R3m GeTe(11-20) on R-3m BaGeF6(01-12) / r²SCAN+rVV10 with HSE06 band edges / valence band step from BaGeF₆ to GeTe 5.78 eV / conduction band step from BaGeF₆ to GeTe -2.07 eV
CuI(100) [F4̄3m] with a CuInTe₂(001) [I4̄2d] overlayer, lattice match 2 / HSE06 (remark: not checked against measurements) / valence band step from CuI to CuInTe₂ 0.07 eV / conduction band step from CuI to CuInTe₂ -1.64 eV
P63mc AlN(10-10) on I4/mmm SrO2(001) / r²SCAN+rVV10 with HSE06 band edges / valence band step from SrO₂ to AlN 1.01 eV / conduction band step from SrO₂ to AlN 1.95 eV
SrN₆(001) [Fddd] with a LaP(100) [Fm3̄m] overlayer / r²SCAN+rVV10 with HSE06 band edges / valence band step from SrN₆ to LaP 3.29 eV / conduction band step from SrN₆ to LaP -1.55 eV